DFT results

LDA run on monolayer GeS in the SnS structure, at +2% strain along the zigzag axis with the other axis held, in a form with the cell's two metals shifted opposite ways, on the polar form's lattice (remark: not checked against measurements) finished: relative energy E_rel with the polar configuration as reference = 78.63 meV per 4-atom cell